Calculated properties

Formula & Space group & Case & Method & Cleaving energy [J/m2] \\
\hline
SnO & Pmn21 & sheet, 4 layers & PBE+D3(BJ) & 0.42 \\
HfSeTe & P3m1 & nanosheet, 4 layers & PBE+D3(BJ) & 0.48 \\
mercury(II) sulfate & Pmn2₁ & nanosheet, 2 layers & PBE+D3(BJ) & 0.60 \\
diantimony trisulfide & R3̄m & nanosheet, 2 layers & optB88-vdW & 0.42 \\
ordered GeS₀.₅Se₀.₅ & Pmc2₁ & nanosheet, 1 layer & LDA & 0.47 \\
ordered GaSe₀.₅S₀.₅ & R3m & nanosheet, 1 layer & PBE+D3(BJ) & 0.29 \\
HfZrO₃Te & Pmm2 & nanosheet, 1 layer & PBE+D3(BJ) & 0.38 \\
CrMnP₂S₆ & C2 & nanosheet, 2 layers & rev-vdW-DF2 & 0.32 \\